Calculated properties

## PdS [P63/mmc], (11-20) surface, 7.2 Å film
r²SCAN results
D(E) averaged from about 0.2 eV below to about 0.2 eV above EF: 0.528 states/eV per atom

## CuNNa2 [P4/mmm]
PBEsol results
D(E) averaged from about 0.4 eV below to about 0.4 eV above EF: 0.325 states/eV per atom

## TaRu6Ga5 [Cmmm], (010) surface, 12.8 Å film
r²SCAN results
surface energy σ: 1.94 J/m^2

## Zn4SeTe3 [P-43m], neutral Te-on-Se antisite, 32-atom cell, from the pure elements
r²SCAN results
energy of formation: 0.43 eV

## Ge2NiSr (11-20) [R-3m], 4.0 Å thick layer
r2SCAN+rVV10 results
D(E) averaged from about 0.2 eV below to about 0.2 eV above EF: 0.732 states/eV per atom

## CdHg2Te5Zn2 (100) [I-4m2], 4.5 Å thick layer
HSE06 results
mean distance to the closest neighbouring atom: 2.661 Å
slab thickness d between the centres of the outermost atoms: 2.836 Å
smallest interatomic separation: 2.579 Å

## IrTa3Zr2 (10-10) [P63/mmc], 14.3 Å thick layer
r2SCAN+SOC results
surface energy σ: 2.53 J/m^2

## InPdPtSc (110) [F-43m], 9.2 Å thick layer
PBEsol results
computed bandgap: 0.00 eV